Simulation summary

ThOS (space group P4/nmm); DFT-r2SCAN; bulk modulus 143 GPa [measured: bulk modulus = 201 GPa]
MnOsGe (space group C2/m); DFT-r2SCAN; bulk modulus 187 GPa
Na₃NdBr₆ (space group R3); r2SCAN+rVV10; bulk modulus 21 GPa
Ge₂Te₃ (space group C2/c); DFT-r2SCAN; bulk modulus 10 GPa
Ti₂W₂C₃ (space group C2/m); DFT-r2SCAN; bulk modulus 262 GPa
Sr₃Lu₄O₉ (space group R32); DFT-r2SCAN; bulk modulus 126 GPa
CaBeO₂ (space group P3₁21); DFT-r2SCAN; bulk modulus 144 GPa
LaRhO₃ (space group Pnma); DFT-r2SCAN; bulk modulus 191 GPa
Sc₅Bi₄Se (space group C2/m); DFT-r2SCAN; bulk modulus 66 GPa
ScCoRu (space group Imma); DFT-PBEsol; bulk modulus 187 GPa
LaGeSi (space group Imma); DFT-r2SCAN; bulk modulus 75 GPa
KWSbO6 (space group Ima2); DFT-r2SCAN; bulk modulus 99 GPa